First-principles data

formula & space group & case & method & result \\
\hline
YSc & Pmma & (101) slab, Sc-terminated, with Y beneath & DFT-r2SCAN & Δz of surface Sc (positive away from the slab center) -0.18 Å \\
Zr3Se & P42/n & (100) slab, Zr-terminated, with Se beneath & DFT-r2SCAN & Δz of surface Zr (positive away from the slab center) -0.27 Å \\